Calculations on TlPbI3 [Cmcm] with PBEsol yield an E_form of -0.8 eV atom⁻¹.

With PBEsol, we obtain for Sn3Ge2Si [P3m1, no. 156] an E_form of 0.1 eV atom⁻¹.